{"compound": "Sr3Cu4Ge4(017) slab", "space_group": "Immm, #71", "method": "r2SCAN", "surface formation energy [J/m2]": 0.82}
{"compound": "Hf6Ni7Al16(110) slab", "space_group": "Fm-3m, #225", "system": "without spin polarization", "method": "r2SCAN", "surface formation energy [J/m2]": 1.97}
{"compound": "chalcopyrite ZnSiAs2(110) slab", "space_group": "I-42d, #122", "method": "r2SCAN+rVV10", "surface formation energy [J/m2]": 0.91}
{"compound": "CuSn2Sb3(001) slab", "space_group": "Cc, #9", "method": "r2SCAN", "surface formation energy [J/m2]": 0.53}
{"compound": "ordered In0.75Al0.25P(100) slab", "space_group": "P-43m, #215", "method": "r2SCAN", "surface formation energy [J/m2]": 1.03}
{"compound": "Ag7Cr8Hf8SnS32(110) slab", "space_group": "Fmm2, #42", "method": "r2SCAN", "surface formation energy [J/m2]": 0.58}
{"compound": "Ru2Ir(130) slab", "space_group": "Cmcm, #63", "method": "r2SCAN", "surface formation energy [J/m2]": 3.13}
{"compound": "Mg8In7WF40(010) slab", "space_group": "C2, #5", "method": "r2SCAN", "surface formation energy [J/m2]": 0.47}
{"compound": "CuPt5Se8", "space_group": "F-43m", "system": "(111) surface", "method": "r2SCAN", "surface formation energy [J/m2]": 0.56}
{"compound": "SrLaNi8B2", "space_group": "P6/mmm", "system": "(10-11) surface, no spin", "method": "LDA", "surface formation energy [J/m2]": 1.98}
{"compound": "BiBO3(100) slab", "space_group": "P2_1/c, #14", "method": "r2SCAN", "surface formation energy [J/m2]": 0.24}
{"compound": "La9Ni5O19(111) slab", "space_group": "Fmm2, #42", "method": "r2SCAN", "remark": "may be polar", "surface formation energy [J/m2]": 1.10}
{"compound": "Ti3Co2(110) slab", "space_group": "P4/mmm, #123", "method": "r2SCAN", "surface formation energy [J/m2]": 2.14}
{"compound": "NbPt8", "space_group": "I4/mmm", "system": "(301) surface", "method": "r2SCAN", "surface formation energy [J/m2]": 1.87}
{"compound": "Y11Ni4In9", "space_group": "Cmmm", "system": "(100) surface", "method": "r2SCAN", "surface formation energy [J/m2]": 1.25}
{"compound": "Hf3Zn3O", "space_group": "Fd-3m", "system": "(100) surface", "method": "r2SCAN+rVV10", "surface formation energy [J/m2]": 2.02}
{"compound": "CaZn2Ga(211) slab", "space_group": "Pnma, #62", "method": "r2SCAN", "remark": "perhaps lowered by a distortion", "surface formation energy [J/m2]": 0.95}
{"compound": "Sn16O31S(110) slab", "space_group": "Fmm2, #42", "method": "r2SCAN", "surface formation energy [J/m2]": 1.62}
{"compound": "Mg7Au2In", "space_group": "I4/mmm", "system": "(114) surface", "method": "r2SCAN", "surface formation energy [J/m2]": 0.82}
{"compound": "ThB4(111) slab", "space_group": "P4/mbm, #127", "method": "r2SCAN+rVV10", "surface formation energy [J/m2]": 2.50}
{"compound": "Sc6O(11-20) slab", "space_group": "P-31m, #162", "method": "r2SCAN+rVV10", "surface formation energy [J/m2]": 1.45}
{"compound": "NaTlBi4", "space_group": "Cmcm", "system": "(100) surface", "method": "r2SCAN+rVV10", "remark": "perhaps lowered by a distortion", "surface formation energy [J/m2]": 0.42}
{"compound": "In2Zr3Te6", "space_group": "C2/m", "system": "(10-1) surface", "method": "r2SCAN+rVV10", "surface formation energy [J/m2]": 0.37}
{"compound": "Ag16Cu8OsO4(PO4)7(012) slab", "space_group": "P1, #1", "method": "r2SCAN", "remark": "perhaps lowered by a distortion", "surface formation energy [J/m2]": 0.51}